Calculated properties

Ti₃AlC(001)/a-HfO₂/Ti₃AlC(001) stack, F on O's site (1.8 Å into the amorphous HfO2 from the electrode's outer plane; nearest its centre are F at 0.0 Å, Al at 1.9 Å and Hf at 2.3 Å) in a stack by PBEsol on r2SCAN geometries (remark: atoms' shifts narrowly missed their lab check; one small model of the interface; the stack's own moments are left out) -> initial-state Hf 4f XPS shift produced by the defect at a single atomic site 3.5 Å from its center 0.02 eV, initial-state Hf 4f XPS shift produced by the defect at a single atomic site 3.7 Å from its center 0.15 eV, initial-state O 1s XPS shift produced by the defect at a single atomic site 3.7 Å from its center 0.05 eV
amorphous HfO2 on amorphous InGaZnO4, interstitial H (charge +1; 3.3 Å into the amorphous HfO2 from the interface; nearest its centre are H at 0.0 Å, O at 1.0 Å and O at 2.2 Å) in a stack by PBEsol on HSE06 geometries (remark: atoms' shifts narrowly missed their lab check; one small model of the interface) -> initial-state Hf 4f XPS shift produced by the defect at a single atomic site 2.9 Å from its center 0.22 eV, initial-state Hf 4f XPS shift produced by the defect at a single atomic site 3.0 Å from its center 0.17 eV, initial-state O 1s XPS shift produced by the defect at a single atomic site 3.0 Å from its center 0.09 eV, initial-state Hf 4f XPS shift produced by the defect at a single atomic site 3.1 Å from its center 0.13 eV, initial-state O 1s XPS shift produced by the defect at a single atomic site 3.1 Å from its center 0.18 eV, initial-state O 1s XPS shift produced by the defect at a single atomic site 3.2 Å from its center 0.11 eV